{"formula": "reaction TiBr* + H* → Ti* + HBr* on Si-terminated C54-TiSi2(111)", "xc": "r2SCAN+rVV10//rev-vdW-DF2", "remark": "this method puts whole depositions too far uphill", "ΔE of reaction with adsorbates at infinite separation [eV]": 2.28}
{"formula": "a-HfO₂ (6.7 OH/nm²)", "case": "reaction benzotriazole → C6H4N3* + H* (by N-H scission), surface cell area 1.19 nm²", "xc": "r2SCAN+rVV10", "remark": "not checked against measurements; one patch of a glass that a learned potential made", "ΔE_rxn (separated reactants → adsorbed products) [eV]": -1.56}
{"formula": "reaction of adsorbed RhCl₃ with adsorbed SiCl₃ to form adsorbed RhCl₂ and SiCl₄ on silicon-terminated RhSi(011) (MnP-type structure with b < a < c)", "xc": "r2SCAN+rVV10//rev-vdW-DF2", "remark": "this method puts whole depositions too far uphill", "ΔE of reaction with adsorbates at infinite separation [eV]": 0.54}
{"formula": "Si(100)-(2×1), with one Cl on each dimer atom", "case": "etch step (*Si)2(*SiCl)SiCl → the surface without it + SiCl2(g) (SiCl2 leaving, with its neighbour's Cl), 1.18 nm² cell", "xc": "RPBE//r2SCAN+rVV10", "remark": "r2SCAN+rVV10 missed its lab check on desorption; for the first to leave a perfect terrace; other bonds change too", "reaction energy with the separated products as the final state [eV]": 4.01, "E_des of the gaseous product [eV]": -0.40}
{"formula": "Ir(111) whose terrace holds 3.9 Cl atoms per nm²", "case": "etch step *IrCl2 + *Cl → IrCl3(g) (the Ir is an adatom, and takes Cl from the terrace), 1.02 nm² supercell", "xc": "RPBE//r2SCAN+rVV10", "remark": "not checked against measurements; the open-shell product is less sure", "reaction energy with the separated products as the final state [eV]": 2.41, "E_des of the gaseous product [eV]": 2.62}
{"formula": "amorphous SiO2 with 4.1 OH per nm²", "case": "reaction O-H* + Ru(EtCp)(dmpd) → O-Ru(EtCp)* + Hdmpd (Ru(EtCp)(dmpd) = (2,4-dimethylpentadienyl)(ethylcyclopentadienyl)ruthenium) at a full inhibitor layer of butylphosphonic acid (bound by BuPO3H2 + OH* → PC4H10O3* + H2O; 3.4 per nm²), less one molecule per cell,, 1.45 nm² cell", "xc": "optB88-vdW//r2SCAN+rVV10", "remark": "not checked against measurements; one patch of a glass that a learned potential made; the slab has a lower form", "ΔE_rxn (separated reactants → adsorbed products) [eV]": 0.13, "overall reaction energy, separated reactants to separated products [eV]": 0.62}
{"formula": "reaction SiClI3* → SiClI2* + I* on Si-terminated ZrSi2(021) (axes c < a < b)", "xc": "optB88-vdW//rev-vdW-DF2", "remark": "not checked against measurements", "ΔE of reaction with adsorbates at infinite separation [eV]": -1.72}
{"formula": "H-transfer step from adsorbed CHC to the Pt(111) surface, CHC* → C2* + H*", "xc": "optB88-vdW//rev-vdW-DF2", "remark": "not checked against measurements", "ΔE of reaction with adsorbates at infinite separation [eV]": 0.92}
{"formula": "*CHCHCH → *CHCHC + *H on the Hf/N-terminated HfN(100) facet", "xc": "r2SCAN+rVV10//rev-vdW-DF2", "remark": "not checked against measurements; the program warned about an electronic state", "ΔE of reaction with adsorbates at infinite separation [eV]": 0.67}
{"formula": "amorphous Si₃N₄ with 4.3×10¹⁴ cm⁻² NH₂ and 4.3×10¹⁴ cm⁻² NH", "case": "reaction NH2* + HexSH → C6H13S* + NH3 (HexSH = hexanethiol), surface cell area 1.16 nm²", "xc": "ωB97M-V//r2SCAN+rVV10", "remark": "not checked against measurements; its edge-sharing tetrahedra may be unusually reactive; one patch of a glass that a learned potential made; the gaseous product is hardly bound there; the slab has a lower form", "ΔE_rxn (separated reactants → adsorbed products) [eV]": -0.13}
{"formula": "reaction of adsorbed TiBr₄ with adsorbed AlH₃ to give adsorbed AlH₃Br and adsorbed TiBr₃ on Al-terminated γ-TiAl(110)", "xc": "rev-vdW-DF2", "remark": "this method puts whole depositions too far uphill; a bond is so stretched that an adsorbate may be little more than its pieces", "ΔE of reaction with adsorbates at infinite separation [eV]": -0.27}
{"formula": "reaction H2* → 2 H* on Ru(0001) precovered with 1.9 dmpd per nm²", "case": "1.59 nm² cell, dmpd: 2,4-dimethylpentadienyl", "xc": "optB88-vdW//rev-vdW-DF2", "remark": "not checked against measurements; an adsorbed state may be short-lived", "ΔE of reaction with adsorbates at infinite separation [eV]": -0.66}
{"formula": "SiN(CH₃)₂_ads + H_ads -> HN(CH₃)₂_ads + Si_ads on t-WSi₂(112) (Si-terminated)", "xc": "optB88-vdW//rev-vdW-DF2", "remark": "not checked against measurements", "ΔE of reaction with adsorbates at infinite separation [eV]": 0.12}
{"formula": "reaction Al(CH2CHCH2)(N(CH3)2)2* → Al(CH2CHCH2)(N(CH3)2)* + N(CH3)2* on Al/Rh-terminated RhAl(110)", "xc": "optB88-vdW//rev-vdW-DF2", "remark": "this method puts whole depositions too far uphill", "ΔE of reaction with adsorbates at infinite separation [eV]": 0.31}
{"formula": "the reaction BHBr2* → BBr2* + H* on Mo(321)", "xc": "rev-vdW-DF2", "remark": "not checked against measurements", "ΔE of reaction with adsorbates at infinite separation [eV]": 0.12}
{"formula": "the reaction Ti(NH2)F2* → Ti(NH)F2* + H* on N/Ti-terminated TiN(100)", "xc": "r2SCAN+rVV10//rev-vdW-DF2", "remark": "this method puts whole depositions too far uphill", "ΔE of reaction with adsorbates at infinite separation [eV]": 0.46}
{"formula": "bare Cu(111)", "case": "reaction [C4H9S]* + Ru(tmm)(CO)3 → [C4H9S]Ru(tmm)(CO)2* + CO (Ru(tmm)(CO)3 = tricarbonyl(trimethylenemethane)ruthenium) at a full inhibitor layer of diethyl sulfide (bound by Et2S → C4H9S* + ½ H2; 2.7 per nm²), 1.48 nm² cell", "xc": "rev-vdW-DF2//r2SCAN+rVV10", "remark": "not checked against measurements", "ΔE_rxn (separated reactants → adsorbed products) [eV]": 0.89}
{"formula": "F-terminated rutile TiO₂(110) with terminal and bridging fluorine densities of 5.2 and 5.2 nm⁻², respectively", "case": "etch step *TiF2 + *O + HF(g) + HF(g) → *TiF2-F + *O-H + HF(g) (HF splitting its H-F bond over TiF2 and O, with a second HF as the proton's relay), reactant geometry around one Ti of the site: r(Ti-O) = 1.86, 1.90, 1.90, 2.02 Å, r(Ti-F) = 1.97, 1.97 Å, in-plane cell area 1.15 nm²", "xc": "r2SCAN+rVV10", "remark": "not checked against measurements; other bonds change too; sensitive to the slab's thickness; the surface is metastable, as it has a lower form", "overall reaction energy at the most favorable site found, separated reactants to separated products [eV]": -1.07}
{"formula": "loss of one H atom from adsorbed PH₃ to the surface, forming PH₂* and H*, on Si-terminated NiSi₂(111)", "xc": "r2SCAN+rVV10//rev-vdW-DF2", "remark": "not checked against measurements", "ΔE of reaction with adsorbates at infinite separation [eV]": -0.74}
{"formula": "a-InGaZnO₄ with 6.9 OH/nm²", "case": "reaction O-H* + TiCl4 → O-TiCl3* + HCl (first ligand exchange), 1.16 nm² supercell", "xc": "ωB97M-V//r2SCAN+rVV10", "remark": "not checked against measurements; one patch of a glass that a learned potential made; other bonds change too", "reaction energy ΔE, separated reactants → separated products [eV]": -1.47, "reaction energy from separated reactants to adsorbed products, before desorption [eV]": -1.55, "product desorption energy [eV]": 0.08}
{"formula": "H-transfer step from adsorbed CH₃CCH to the W(110) surface, CH₃CCH* → CH₂CCH* + H*", "xc": "RPBE//rev-vdW-DF2", "remark": "not checked against measurements", "ΔE of reaction with adsorbates at infinite separation [eV]": 0.18}
{"formula": "O-transfer step from adsorbed CHCO to the Rh(211) surface, CHCO* → CHC* + O*", "xc": "r2SCAN+rVV10//rev-vdW-DF2", "remark": "not checked against measurements; the slab's lower magnetic state isn't used", "ΔE of reaction with adsorbates at infinite separation [eV]": -0.32}
{"formula": "the reaction Mo(C6H6)* → Mo(cyclo[CCHCHCHCHCH])* + H* on Si-terminated Mo3Si(110)", "xc": "rev-vdW-DF2", "remark": "this method puts whole depositions too far uphill", "ΔE of reaction with adsorbates at infinite separation [eV]": 0.54}
{"formula": "*AlClI → *AlCl + *I on the Al/Ir-terminated IrAl(110) facet", "xc": "RPBE//rev-vdW-DF2", "remark": "this method puts whole depositions too far uphill", "ΔE of reaction with adsorbates at infinite separation [eV]": -0.47}
{"formula": "loss of one H atom from adsorbed CH₃NCH₂ to the surface, forming CH₃NCH* and H*, on Si-terminated NbSi₂(101̄2)", "xc": "rev-vdW-DF2", "remark": "not checked against measurements", "ΔE of reaction with adsorbates at infinite separation [eV]": -0.11}
{"formula": "monoclinic-phase ZrO₂(1̄11) with no adsorbates", "case": "reaction HfCl3* → HfCl2* + Cl* (further dissociation; following HfCl4 → HfCl3* + Cl*; the grafted Hf is bonded to two O of the surface), 1.33 nm² supercell", "xc": "ωB97M-V//r2SCAN+rVV10", "remark": "not checked against measurements", "reaction energy (negative = exothermic) [eV]": 0.60, "ΔE_r to the product at the lowest-energy site found [eV]": 0.46}
{"formula": "the reaction B2* → 2 B* on Al-terminated θ-CuAl2(001)", "xc": "r2SCAN+rVV10//rev-vdW-DF2", "remark": "not checked against measurements", "ΔE of reaction with adsorbates at infinite separation [eV]": 0.31}
{"formula": "hydroxylated alpha-Al₂O₃ (0001) surface with 15.3 bridging OH groups per square nanometre", "case": "reaction O-H* + O-GaEt2* → (O)2GaEt* + C2H6 (later ligand exchange; following O-H* + GaEt3 → O-GaEt2* + C2H6; the grafted Ga is bonded to one O and one OH of the surface), 1.37 nm² supercell", "xc": "RPBE//r2SCAN+rVV10", "remark": "not checked against measurements", "energy change of reaction, final state = separated products [eV]": -1.05, "reaction energy to separated products at the most favourable site found [eV]": -1.33, "reaction energy with products still adsorbed [eV]": -0.87, "product desorption energy [eV]": -0.18}
{"formula": "reaction acac* → CH3C(CH)O* + CH3CO* on Al-terminated RuAl(100)", "case": "acac: acetylacetonate", "xc": "RPBE//rev-vdW-DF2", "remark": "not checked against measurements", "ΔE of reaction with adsorbates at infinite separation [eV]": 0.00}
{"formula": "NH₃* + Cl* → NH₂* + HCl* on CoAl(110) (Al/Co termination)", "xc": "r2SCAN+rVV10//rev-vdW-DF2", "remark": "not checked against measurements; the slab's lower magnetic state isn't used", "ΔE of reaction with adsorbates at infinite separation [eV]": 1.86}
{"formula": "clean Co(0001)", "case": "reaction Hf(NMe2)4 → Hf(NMe2)3* + NMe2* (Hf(NMe2)4 = tetrakis(dimethylamido)hafnium) at a full inhibitor layer of acetic acid (bound by AcOH → C2H3O2* + ½ H2; 6.8 per nm²), less one molecule per cell,, surface cell area 1.47 nm²", "xc": "r2SCAN+rVV10", "remark": "not checked against measurements", "ΔE_rxn (separated reactants → adsorbed products) [eV]": -0.64}
{"formula": "reaction Al(dmap)I* → AlI* + dmap* on Al/Ni-terminated NiAl(110)", "case": "dmap: 1-dimethylamino-2-propoxide", "xc": "rev-vdW-DF2", "remark": "this method puts whole depositions too far uphill", "ΔE of reaction with adsorbates at infinite separation [eV]": 1.01}